| formula | symmetry | functional | permittivity at 633 nm (ε1) | permittivity at 633 nm (ε2) |
|---|---|---|---|---|
| ScZr2Rh5 | Pbam | r²SCAN | 4.2 | 26 |
| ZrHf₂MgN₄ | Imma | r²SCAN | -4.6 | 3.1 |